Simulation summary

## 12-cation-layer free-standing (110) slab of NaCl-type AlN (Fm-3m), bare
one-shot HSE06 on r²SCAN+rVV10 orbitals and geometries results
remark: not checked against measurements; the k-mesh can miss a band edge
ionisation energy (mean of both faces): 5.39 eV
electron affinity (mean of both faces): 2.96 eV
theoretical band gap (counting any surface states): 2.44 eV

## amorphous InGaZnO4 of low density (4.75 g/cm³), In atom (with a share of the trapped electrons; neighbours O at 2.13, 2.20, 2.25 and 2.26 Å; nearest metal Zn at 2.61 Å; 2.6 Å from the defect) at interstitial H (charge -1; as a hydroxyl; nearest metals Zn at 2.3 Å, Ga at 2.3 Å, In at 2.6 Å, In at 2.8 Å and In at 2.8 Å)
LAK on r²SCAN geometries results
remark: such values missed their lab check, which had only other elements; a learned potential made the glass; it may ionize in a larger cell; metals trap two of the electrons, and in HSE06 such forms are almost never as stable as charge +1; includes a lasting rearrangement of the glass
quadrupole coupling C_Q of ¹¹⁵In: -249 MHz
field-gradient asymmetry η: 0.56